Relaxed structures from a DFT study of interstitial H in amorphous In-Ga oxide (In:Ga = 1:2)

They can include metastable forms and reference structures, such as a clean host or a free molecule. Learned potentials proposed many of the starting structures, and made any amorphous part.

A periodic cell (Ga48HIn24O108, charge -1), relaxed in r2SCAN:
181
Lattice="13.1035 0 0 0 13.1035 0 0 0 13.1035" pbc="T T T"
O 5.524 1.152 0.032
O 3.157 9.986 0.033
O 3.086 12.862 0.036
Ga 4.509 6.141 0.307
In 9.317 10.492 0.265
O 0.692 8.279 0.448
O 10.978 0.707 0.838
O 0.622 11.202 0.849
O 6.486 6.525 0.879
O 8.56 8.678 1.014
Ga 3.202 1.282 1.072
O 5.948 9.483 1.086
O 6.041 3.472 1.16
O 3.634 7.758 1.235
O 9.703 5.986 1.296
O 8.604 2.762 1.406
In 7.792 4.841 1.413
Ga 11.665 5.343 1.498
In 6.893 1.529 1.584
Ga 0.366 3.107 1.585
O 11.561 3.448 1.618
Ga 4.181 9.522 1.552
O 11.038 10.113 1.563
O 9.035 11.93 1.706
Ga 10.282 2.175 1.83
Ga 6.963 8.093 1.793
O 1.61 1.843 2.029
O 4.199 5.336 1.973
In 10.232 8.083 2.121
O 0.399 4.802 2.3
Ga 0.54 7.85 2.28
O 11.997 6.976 2.352
In 10.952 12.31 2.458
O 4.11 0.978 2.59
O 6.753 12.827 2.579
Ga 5.164 3.881 2.786
O 3.208 10.171 2.937
In 1.24 11.09 2.858
Ga 3.586 6.762 3
O 1.772 6.862 3.213
O 10.542 1.24 3.349
O 0.216 9.325 3.32
Ga 8.075 11.785 3.278
O 7.662 7.652 3.415
O 6.688 4.915 3.457
O 4.859 8.15 3.49
O 12.696 12.299 3.463
Ga 2.727 1.581 3.736
O 6.374 2.314 3.685
O 3.642 3.313 3.72
O 2.092 12.714 3.898
H 9.328 3.676 4.029
Ga 0.613 5.492 4.034
In 5.524 0.367 4.105
O 10.099 8.788 4.108
O 7.441 10.323 4.219
O 9.633 12.104 4.306
Ga 4.236 9.596 4.515
In 6.168 6.683 4.574
O 4.203 6.003 4.69
O 4.891 11.414 4.745
O 1.239 1.826 4.838
In 7.775 3.461 4.785
Ga 8.377 8.777 4.825
Ga 0.355 0.118 4.865
O 12.398 4.153 4.921
In 12.02 8.871 4.922
O 12.916 6.86 5.058
Ga 3.582 4.373 5.231
In 10.17 0.94 5.309
O 1.772 4.688 5.34
O 10.112 6.022 5.32
O 3.924 0.937 5.356
O 7.101 12.806 5.434
O 2.791 9.833 5.694
In 3.028 12.026 5.663
Ga 0.647 3.254 5.776
O 11.64 10.812 5.756
Ga 6.457 11 5.765
O 5.603 9.24 5.931
Ga 9.904 11.205 5.905
O 12.13 0.9 6.005
O 7.563 7.458 6.026
Ga 11.424 5.111 6.153
O 8.69 2.051 6.301
O 1.018 12.197 6.291
O 4.685 3.629 6.453
O 7.484 4.765 6.523
Ga 8.801 6.116 6.522
O 8.816 9.859 6.468
Ga 4.552 1.843 6.826
Ga 0.466 7.157 6.777
O 12.838 8.807 6.88
O 9.508 12.655 6.997
Ga 7.689 0.417 7.078
O 2.234 7.466 7.24
O 5.209 6.486 7.331
Ga 5.906 8.258 7.444
Ga 2.743 9.281 7.42
In 12.943 10.875 7.392
O 10.613 4.006 7.468
O 12.644 5.756 7.51
O 0.482 2.872 7.567
O 6.755 11.299 7.635
O 3.657 11.946 7.62
O 6.021 1.137 7.651
Ga 12.714 1.267 7.747
Ga 6.34 5.056 7.957
Ga 3.459 6.313 7.966
O 3.221 1.653 8.13
Ga 9.553 2.575 8.055
O 2.587 4.725 8.095
O 9.658 6.36 8.114
Ga 8.308 10.17 8.272
O 4.302 8.98 8.408
O 11.064 1.499 8.484
O 1.53 10.136 8.535
O 8.379 1.205 8.745
O 7.177 8.739 8.66
Ga 2.652 13.096 8.71
O 0.732 0.083 8.751
In 0.578 4.56 8.892
O 5.669 3.736 8.975
In 5.139 11.321 9.031
O 11.685 11.337 9.015
Ga 10.454 4.987 9.166
O 9.806 9.163 9.185
In 3.658 3.332 9.283
In 10.204 12.93 9.295
O 7.111 6.022 9.364
O 8.718 11.475 9.527
In 6.541 1.87 9.637
O 9.137 3.708 9.596
In 8.691 7.466 9.558
O 3.726 6.607 9.774
O 11.995 4.17 10.073
O 3.498 12.244 10.125
O 0.728 6.346 10.204
Ga 11.018 10.059 10.18
Ga 4.209 8.417 10.321
Ga 1.164 9.777 10.269
O 6.218 12.846 10.364
O 2.136 4.038 10.62
O 5.247 9.96 10.638
Ga 0.435 13.095 10.627
O 10.31 6.308 10.67
O 4.616 2.138 10.76
O 12.607 9.067 10.77
O 11.817 0.372 10.921
Ga 2.386 5.923 10.874
O 1.769 1.167 10.983
O 2.431 8.668 10.992
Ga 7.827 12.2 10.973
O 1.019 11.381 11.249
O 9.139 0.322 11.305
In 6.571 5.952 11.339
Ga 8.771 3.451 11.408
In 12.232 6.98 11.375
O 7.112 2.735 11.487
In 4.466 0.198 11.588
O 8.014 7.656 11.596
O 5.156 7.574 11.803
Ga 1.926 2.703 11.908
Ga 11.956 3.77 11.886
O 10.797 10.761 11.88
O 10.392 2.778 12.068
O 5.039 4.823 12.11
In 6.504 9.191 12.117
Ga 10.627 0.874 12.19
O 7.652 10.897 12.216
O 8.351 5.062 12.31
Ga 5.316 2.974 12.448
Ga 9.479 6.706 12.494
O 2.706 6.336 12.581
O 0.315 2.986 12.771
O 12.024 5.381 12.764
O 10.904 7.947 12.772
Ga 2.047 11.424 12.832
Ga 2.439 8.191 12.88
O 3.341 2.749 13.071
In 12.329 9.818 13.051

A periodic cell (Ga48HIn24O108, charge -1), relaxed in HSE06:
181
Lattice="13.1035 0 0 0 13.1035 0 0 0 13.1035" pbc="T T T"
O 5.563 1.164 0.033
O 3.17 9.988 0.039
O 3.093 12.872 0.03
Ga 4.503 6.139 0.305
In 9.325 10.483 0.263
O 0.705 8.295 0.464
O 10.933 0.7 0.831
O 0.64 11.193 0.845
O 6.496 6.516 0.863
O 8.589 8.664 0.995
Ga 3.184 1.278 1.087
O 5.953 9.47 1.06
O 6.05 3.482 1.167
O 3.64 7.756 1.226
O 9.701 5.989 1.297
O 8.6 2.77 1.425
In 7.8 4.842 1.412
Ga 11.659 5.345 1.488
In 6.889 1.551 1.607
Ga 0.363 3.115 1.581
O 11.56 3.446 1.608
Ga 4.19 9.512 1.558
O 11.045 10.097 1.558
Ga 6.985 8.089 1.748
O 9.043 11.883 1.73
Ga 10.28 2.18 1.827
O 1.604 1.853 2.037
O 4.203 5.346 1.971
In 10.241 8.087 2.124
O 0.379 4.8 2.306
O 11.995 6.981 2.331
Ga 0.537 7.85 2.287
In 10.942 12.325 2.465
O 4.096 0.954 2.599
O 6.779 12.86 2.606
Ga 5.172 3.901 2.785
O 3.212 10.184 2.928
In 1.237 11.089 2.855
Ga 3.581 6.765 2.997
O 1.77 6.85 3.2
O 10.542 1.246 3.345
O 0.226 9.325 3.329
Ga 8.078 11.79 3.294
O 7.639 7.692 3.39
O 6.697 4.931 3.451
O 4.828 8.161 3.484
O 12.689 12.298 3.454
Ga 2.732 1.576 3.748
O 6.37 2.324 3.699
O 3.656 3.307 3.707
O 2.08 12.695 3.917
H 9.314 3.67 4.029
Ga 0.61 5.486 4.034
In 5.523 0.368 4.115
O 10.101 8.761 4.11
O 7.45 10.342 4.246
O 9.63 12.127 4.318
In 6.169 6.717 4.542
Ga 4.222 9.605 4.515
O 4.226 5.998 4.673
O 1.248 1.812 4.849
In 7.764 3.482 4.785
Ga 8.377 8.782 4.823
O 4.88 11.415 4.765
Ga 0.353 0.105 4.867
O 12.415 4.147 4.933
In 12.018 8.882 4.912
O 12.919 6.865 5.038
Ga 3.593 4.373 5.211
In 10.184 0.954 5.303
O 1.783 4.677 5.322
O 10.114 5.975 5.325
O 3.927 0.93 5.364
O 7.076 12.806 5.464
O 2.794 9.843 5.707
In 3.016 12.027 5.684
Ga 0.665 3.247 5.775
O 11.614 10.8 5.769
Ga 6.44 10.994 5.779
O 5.599 9.207 5.908
Ga 9.886 11.221 5.916
O 12.133 0.903 6.003
O 7.582 7.44 5.98
Ga 11.427 5.086 6.161
O 8.713 2.065 6.29
O 0.997 12.178 6.294
O 4.664 3.62 6.442
O 7.487 4.759 6.539
Ga 8.801 6.11 6.513
O 8.817 9.865 6.477
Ga 4.55 1.846 6.832
Ga 0.461 7.153 6.753
O 12.846 8.806 6.851
O 9.5 12.681 6.988
Ga 7.706 0.485 7.052
O 2.226 7.452 7.226
O 5.206 6.485 7.361
Ga 2.715 9.265 7.419
In 12.927 10.859 7.387
O 10.631 3.998 7.486
O 12.654 5.755 7.499
Ga 5.863 8.274 7.453
O 0.478 2.876 7.564
O 6.695 11.212 7.646
O 3.634 11.97 7.64
O 6.025 1.145 7.652
Ga 12.716 1.27 7.746
Ga 6.349 5.066 7.977
Ga 3.452 6.316 7.975
O 3.232 1.669 8.147
Ga 9.573 2.575 8.071
O 2.581 4.731 8.12
O 9.648 6.352 8.111
Ga 8.281 10.146 8.273
O 4.271 8.962 8.404
O 11.067 1.477 8.488
O 1.505 10.113 8.534
O 7.179 8.688 8.638
Ga 2.651 0.021 8.733
O 8.375 1.232 8.736
O 0.737 0.101 8.758
In 0.576 4.566 8.886
O 5.661 3.724 8.95
O 11.667 11.318 9.005
In 5.122 11.352 9.041
Ga 10.458 4.992 9.167
O 9.775 9.161 9.225
In 3.663 3.342 9.291
In 10.198 12.913 9.279
O 7.122 5.991 9.402
O 8.691 11.486 9.488
In 6.541 1.877 9.635
O 9.158 3.71 9.602
In 8.686 7.447 9.558
O 3.703 6.616 9.779
O 12.006 4.177 10.072
O 3.518 12.285 10.139
O 0.718 6.334 10.218
Ga 11.02 10.044 10.186
Ga 4.199 8.416 10.32
Ga 1.16 9.779 10.274
O 6.222 12.855 10.375
O 2.151 4.039 10.629
O 5.249 9.955 10.607
Ga 0.437 13.097 10.632
O 10.311 6.308 10.663
O 4.628 2.15 10.767
O 12.609 9.062 10.769
O 11.821 0.351 10.928
Ga 2.378 5.921 10.878
O 1.756 1.178 10.986
O 2.431 8.682 11.001
Ga 7.831 12.192 10.957
O 1.041 11.387 11.246
O 9.156 0.297 11.277
Ga 8.777 3.465 11.404
In 6.582 5.967 11.37
In 12.221 6.971 11.365
O 7.122 2.747 11.47
In 4.484 0.225 11.605
O 8.013 7.658 11.596
O 5.166 7.584 11.788
Ga 1.934 2.705 11.912
Ga 11.959 3.77 11.883
O 10.805 10.735 11.89
O 10.397 2.774 12.057
O 5.055 4.828 12.12
In 6.497 9.204 12.09
Ga 10.625 0.872 12.176
O 7.675 10.88 12.194
O 8.363 5.066 12.316
Ga 5.334 2.978 12.45
Ga 9.48 6.718 12.498
O 2.713 6.348 12.575
O 0.324 3 12.77
O 12.018 5.377 12.757
O 10.919 7.933 12.757
Ga 2.064 11.423 12.832
Ga 2.442 8.199 12.884
O 3.348 2.725 13.072
In 12.334 9.809 13.062
